Calculated properties

We ran r2SCAN+rVV10 on t-PbZr0.5Ti0.5O3(001) (space group P4mm) between TiN(001) electrodes in short circuit (16 cation planes thick, ending in (Zr,Ti)O2 below and PbO above, ordered alloy, rock-salt TiN strained to fit the film, abrupt single-domain model, polarized away from the top interface, planes counted from the interface that the polarization points away from) (remark: not checked against measurements; the electrode is strained by up to 5.5%) and found that its mean cation Bader charge in cation plane 13 is 1.39 e, its mean cation Bader charge in cation plane 14 is 2.43 e, its mean cation Bader charge in cation plane 15 is 1.38 e and its mean cation Bader charge in cation plane 16 is 2.17 e.
We ran r2SCAN+rVV10 on a polar tetragonal (P4mm) PbZr0.5Ti0.5O3(001) slab between the (001) faces of two short-circuited rhodium electrodes (16 cation planes thick, ending in (Zr,Ti)O2 below and PbO above, ordered alloy, fcc Rh strained to fit the film, single domain, polarized away from the top interface, planes counted from the interface that the polarization points away from) (remark: not checked against measurements; the electrode is strained by up to 6.0%; an interface reacted) and found that its mean cation Bader charge in cation plane 13 is 1.40 e, its mean cation Bader charge in cation plane 14 is 2.46 e, its mean cation Bader charge in cation plane 15 is 1.39 e and its mean cation Bader charge in cation plane 16 is 2.26 e.